r2SCAN meta-GGA predicts that BeZn2CdSeTe3 [Pm] (at 2 GPa) has a longest distance from Be to its first shell of neighbours of 2.472 Å and a change in volume of -3.496 %.